## Al₃AsNP (space group P3m1)
WC results
average volume per atom: 17.6 Å3/atom

## C₄Nb₂TaTi (space group Pmmm)
PET-MAD-S 1.6 (machine-learned potential) results
remark: without LO-TO splitting
top zone-centre optical mode: 646 cm^-1

## Al₂BiLaO₆ (space group R3), +3% biaxial strain in the (0001) plane
GGA-PBEsol results
calculated E_g^dir: 3.047 eV

## Rh10SnPb (space group C2/m), -2% uniaxial strain along [100]
HSE results
average volume per atom: 14.6 Å3/atom